Simulation summary

La2Pd4GeAs3 (P-4m2) | r2SCAN | elastic tensor component C11: 161 GPa | elastic tensor component C12: 84.7 GPa | elastic tensor component C13: 100 GPa | elastic tensor component C33: 163 GPa | elastic tensor component C44: 42.1 GPa | elastic tensor component C66: 33.3 GPa